Simulation summary

A Zn atom (bonded to 3 O; 3.90 Å from the defect) at an O vacancy holding one H (charge -1; as H on metal; the missing O was bonded to 2 In and 1 Ga; nearest metals Ga at 1.8 Å, In at 2.2 Å, Zn at 2.7 Å, Ga at 3.0 Å and In at 3.2 Å) in low-density a-InGaZnO4 model with ρ = 4.75 g·cm⁻³ was studied in LAK on r²SCAN geometries (remark: such values missed their lab check; a learned potential made the glass; it may ionize in a larger cell; metals trap two of the electrons, and in HSE06 such forms are almost never as stable as charge +1), where its zinc-67 quadrupolar coupling C_Q equals 50.1 MHz.